Computed values

formula	case	theory	remark	result
*HCO → *CH + *O on CoSi2(111) (Si-terminated)	-	RPBE//rev-vdW-DF2	-	forward activation barrier from the adsorbed reactant 1.08 eV
a-Si3N4 with 4.3 NH2/nm² and 4.3 NH/nm²	reaction [C2HN3]H* + RuO4 → [C2HN3]ORuO2(OH)* at a full inhibitor layer of 1,2,4-triazole (bound by triazole + NH2* → C2H2N3* + NH3; 3.4 per nm²), simulation cell cross-section 1.16 nm²	r2SCAN+rVV10	not checked against measurements; its edge-sharing tetrahedra may be unusually reactive; one patch of a glass that a learned potential made; the slab has a lower form	ΔE‡ relative to the separated reactants 0.62 eV; activation energy from the adsorbed state 1.30 eV; energy change of reaction from isolated reactants to adsorbed products -1.64 eV